Calculated properties

PBEsol+D3 gives ZnCu2Cl4 (space group I-42m) an electron effective mass of 0.31 m₀.

WC predicts that Bi2O2ClI (space group P4mm) has an electron effective mass of 0.37 m₀.

r²SCAN predicts that SnMg2GeO6 (space group R3) has an electron effective mass of 0.33 m₀.

HSE predicts that SrCaSn3O8 (space group Cm) has an electron effective mass of 0.36 m₀.

LDA gives CdGeTeO6 (space group P312) an electron effective mass of 0.27 m₀.

r2SCAN+D3(BJ)-ATM gives Bi2ZrSrO8 (space group C2/m) an electron effective mass of 0.27 m₀.

LDA gives GeCdZn5Se7 (space group R3m) an electron effective mass of 0.15 m₀.

r²SCAN predicts that AuAgY2Ca2Te6 (space group Amm2) has an electron effective mass of 0.63 m₀.

HISS gives Mn3ReGa4Si4 (space group I4mm) an electron effective mass of 0.95 m₀.

HSE gives Hf5SnSe12 (space group F222) an electron effective mass of 0.52 m₀.

GGA-PBEsol gives ZnCd4S3Se2 (space group R3m) an electron effective mass of 0.09 m₀.

TASK predicts that ThLi2GeSe4 (space group P2/m) has an electron effective mass of 0.92 m₀.

SG4 predicts that YScInN3 (space group P3m1) has an electron effective mass of 0.46 m₀.

GGA-PBEsol gives Ga5InP4As2 (space group P1) an electron effective mass of 0.08 m₀.

LDA predicts that ScAlO3 (scandium aluminate) (space group R3c) has an electron effective mass of 2.69 m₀.

HSE predicts that In2BP3 (space group Imm2) has an electron effective mass of 0.34 m₀.

GGA-PBEsol gives BaGeF6 (barium hexafluorogermanate) (space group R-3) an electron effective mass of 0.65 m₀.

LDA gives Rb2SO2F4 (space group I4/mmm) an electron effective mass of 0.76 m₀.

mTASK predicts that SnPb2Br6 (space group R-3m) has an electron effective mass of 0.67 m₀.

GGA-PBEsol gives HgKF (space group P4/nmm) an electron effective mass of 0.35 m₀.

SCAN+rVV10 gives Ga3Zn3SbAs2S3 (space group Cm) an electron effective mass of 0.12 m₀.

BLYP gives MgSeO4 (magnesium selenate) (space group I-4) an electron effective mass of 0.68 m₀.

r²SCAN gives TaSrNO2 (space group P4mm) an electron effective mass of 0.51 m₀.

N12 predicts that GaYCu2Se4 (space group I-42m) (remark: doubtful) has an electron effective mass of 0.36 m₀.

r²SCAN gives RuInAgH6 (space group P312) an electron effective mass of 0.57 m₀.

TASK predicts that AuBa2P (space group R3m) has an electron effective mass of 0.55 m₀.

GGA-PBEsol gives Li2AgInCl6 (space group R3) an electron effective mass of 0.47 m₀.

HSE predicts that Cs2TeCl2Br4 (space group I4/mmm) has an electron effective mass of 0.54 m₀.

r²SCAN gives YCd2SbO6 (space group R3) an electron effective mass of 0.30 m₀.

r²SCAN gives GaAsO4 (space group I-4) an electron effective mass of 0.50 m₀.

r2SCAN+rVV10 predicts that Sr3Al2O6 (tristrontium aluminate) (space group I4/mmm) has an electron effective mass of 0.61 m₀.

TASK gives AuBaSi2P3 (space group P21/m) an electron effective mass of 0.45 m₀.